| crystal | space group | case | functional | remark | result |
|---|---|---|---|---|---|
| monoclinic HfO2 | - | nearest-neighbor S_O–F_O pair, charge 0, spin 1/2, on the O site with 3 Hf at a mean 2.08 Å and the O site with 3 Hf at a mean 2.08 Å, about C1 symmetry, nucleus: Hf with 5 O at 2.12 to 2.20 Å, 1 F at 2.30 Å and 1 S at 2.40 Å, with the most spin | DD-PBE0 on HSE06 geometries | this charge is never the stable one | spin-up minus spin-down electron count in the atom's Voronoi cell 0.360 electrons |
| alpha-Al2O3 | R-3c | C on O's site next to Zn on Al's site, charge 0, spin 1/2, about C1 symmetry, nucleus: Al with 5 O at 1.80 to 2.03 Å and 1 C at 2.00 Å, 2.0 Å from the atom with the most spin | r2SCAN on HSE06 geometries | this charge is never the stable one | spin-up minus spin-down electron count in the atom's Voronoi cell 0.024 electrons |
| monoclinic ZrO2 | - | nearest-neighbor V_O–Al_Zr pair, charge 0, spin 1/2, on the O site with 3 Zr at a mean 2.09 Å, about C1 symmetry, nucleus: Zr with 7 O at 2.07 to 2.29 Å, 3.4 Å from the atom with the most spin | DD-PBE0 on HSE06 geometries | - | spin-up minus spin-down electron count in the atom's Voronoi cell 0.008 electrons |
| rutile SnO2 | - | nearest-neighbor In_Sn–F_O pair, charge +1, spin 1/2, about Cs symmetry, nucleus: Sn with 6 O at 2.04 to 2.09 Å, 4.79 Å from the atom with the most spin, mean of 2 alike | HSE06 | - | spin-up minus spin-down electron count in the atom's Voronoi cell 0.000 electrons; d contribution to the site's PAW-sphere spin magnetisation 0.001 electrons |